Simulation summary

| crystal | case | method | remark | net GPC (Ru, 400 °C) [atoms/nm²] |
|---|---|---|---|---|
| thermal Ru ALD on a Ru(10-15) surface with (EtCp)Ru(DMPD) as precursor followed by O3 and finally H2 | doses: 10 Pa for 2 s then 100 Pa for 10 s then 100 Pa for 10 s, with 5 s purges, dmpd: 2,4-dimethylpentadienyl | a mean-field microkinetic model on RPBE//rev-vdW-DF2 (worse than guessing on published processes) | this model missed its lab check; every site acts as a step edge in the model; the precursor already loosens a ligand as it lands; the model has no sink for the precursor's carbon, so any that stays limits growth; etching; that may be false, as this functional puts deposition too far uphill; the outcome rests on a by-product's vapour pressure, which is very unsure; etching may be this functional's error | -22000 |